Task: estimate the DFT (PBEsol) result for Ti3GaO (Cmcm).
Answer: Debye temperature (elastic) 524.1 K

Q: What does v2-sregTM give for the (100) surface of CuSbSe (Pmn21) (3.8 Å film)?
A: The valence band maximum below the vacuum level is 4.75 eV.

Q: What does PBEsol+SOC give for Hf_{Ga} (site 1 of 2) in ε-gallium monoselenide (1 out of 16) (remark: doubtful: the moment doesn't fit the electron count, so bands are partly filled on this k-mesh)?
A: The total magnetic moment per cell is 0.866 μB, the largest local magnetic moment (spin contribution) is 0.287 μB and the maximum on-site orbital magnetic moment (absolute value) is 0.041 μB.

Task: estimate the DFT (LDA) result for Y8C3NSe4 (R-3m, rhombohedral).
Answer: near-Fermi-level density of states (DOS, window half-width ≈ 0.4 eV) 0.169 states/eV per atom

Q: What does DFT (PBEsol) give for a neutral He interstitial in Sc2TeSe (P-6m2) (36-atom cell, from the pure elements)?
A: The ΔEf is 1.58 eV.

Task: estimate the hybrid DFT (HSE06) result for a (110) slab of PdNi4 (approximately 8 Å thick, {210} in cubic notation, with platinum replacing the outermost nickel).
Answer: work function φ 4.82 eV

Task: estimate the HSE12s+SOC result for the (110) surface of Ta4WMo (P4/mmm) (9.1 Å film).
Answer: calculated bandgap energy 0.00 eV

Task: estimate the DFT (PBEsol) result for KVCl6 (110) (F-43m, cubic) (t_film = 13.6 Å).
Answer: electron affinity (EA) 6.36 eV